Calculated properties

Ti(NH3)F2* dissociation to Ti(NH3)F* + F* on the TiN(100) surface exposing both N and Ti was studied in r2SCAN+rVV10//rev-vdW-DF2 (remark: the same calculation in rev-vdW-DF2 missed its lab check), where its forward activation barrier from the adsorbed reactant equals 1.45 eV.